interstitial O in a stack of monoclinic HfO2(010) between TiN(001) electrodes with 3.7 more O per nm², 6.7 Å from the electrode's outer plane at interface 1, in the monoclinic HfO2, 9.4×10¹³ per cm² by DFT (r2SCAN) (remark: one site in one model) -> charge state at the electrode's Fermi level -2 e, number of Bader electrons that the electrode gains from the defect -0.83, Bader charge of the O atom -1.35 e, length of the O atom's shortest bond, to Hf 2.100 Å
O vacancy in Ti<sub>3</sub>AlC(001)/m-HfO<sub>2</sub>(001)/Ti<sub>3</sub>AlC(001), in m-HfO<sub>2</sub>, 9.3 Å from the outermost atomic plane of the electrode at interface 2, coordinated by 4 Hf, 7.5×10¹³ cm⁻² by hybrid DFT (HSE06) (remark: one site in one model; includes a false magnetism of the electrode) -> charge state at the electrode's Fermi level 0.00 e, number of Bader electrons that the electrode gains from the defect 0.00, shortest distance across the vacancy, Hf-Hf 3.41 Å
vacant O site in a stack of non-crystalline SiO<sub>2</sub> between TiN(001) contacts with 1.7×10¹⁴ more O atoms per cm², interface #2, 6.2 Å from the electrode's outermost atomic layer, in amorphous SiO<sub>2</sub>, CN = 2 (Si), 8.6×10¹³/cm² by LAK (remark: one site in one model) -> charge state at the electrode's Fermi level 0.00 e, number of Bader electrons that the electrode gains from the defect 0.00